DFT results

compound, case, functional, remark, result
free-standing 2H-MoTe2 monolayer with Au at the Te site, -, rev-vdW-DF2, such values missed their lab check, transition level above valence band (+1/0) 0.33 eV; transition level below conduction band (+1/0) 0.78 eV; transition level relative to the vacuum level (+1/0) -4.75 eV; transition level above valence band (0/-1) 0.99 eV; transition level below conduction band (0/-1) 0.12 eV; transition level relative to the vacuum level (0/-1) -4.09 eV
magnesium oxide, "Mg vacancy, lowest formation energy configuration for each q", HSEsol, not checked against measurements, transition level above valence band (0/-1) 0.70 eV; pressure coefficient of the transition level's height above the valence band (0/-1) 4 meV/GPa; pressure coefficient of the transition level's depth below the conduction band (0/-1) 60 meV/GPa
indium arsenide, Ti interstitial defect, DD-RSH-CAM, "a lower state may be missing; spin-orbit coupling matters here, and is left out; less sure for a partly filled d or f shell; a charge may not be stable; this method missed its lab check", transition level above valence band (+3/+2) 0.11 eV; transition level below conduction band (+3/+2) 0.43 eV
m-zirconium dioxide, Co interstitial defect, r2SCAN with HSE06 band edges, a lower state may be missing; less sure for a partly filled d or f shell; the host's gap may be too narrow, transition level above valence band (+3/+2) 1.36 eV; transition level below conduction band (+3/+2) 3.84 eV; transition level above valence band (+2/+1) 3.06 eV; transition level below conduction band (+2/+1) 2.14 eV; transition level above valence band (+1/0) 4.00 eV; transition level below conduction band (+1/0) 1.21 eV